HSE06 predicts that Se substituting for W in WAlO4 (space group C2/m) (1 in 6) has a calculated widest gap near the Fermi level of 2.410 eV and a calculated gap between filled and empty levels of 2.410 eV.
r2SCAN gives a (010)-oriented monoclinic Ti$_{2}$TaMo$_{6}$ surface (space group C2/m, monoclinic) (d$_{slab}$ = 6.6 Å) a mean distance to the nearest neighbour of 2.680 Å, a distance between the film's outermost nuclei of 4.353 Å and a shortest distance between two atoms of 2.667 Å.
HSE06 predicts that a neutral cobalt-site vacancy (site 5 of 5) in orthorhombic Co$_{7}$Ni$_{5}$ (space group Pmm2, orthorhombic) (36-atom host supercell, Co-rich regime) (remark: doubtful: it includes the strain energy of another functional's geometry) has a formation energy of 0.96 eV.
HSE06 gives a (100)-oriented tetragonal AgCd$_{2}$AlO$_{4}$ surface (space group I$\bar{4}$2m, tetragonal) (d$_{slab}$ = 7.6 Å) a calculated smallest direct gap of 1.676 eV.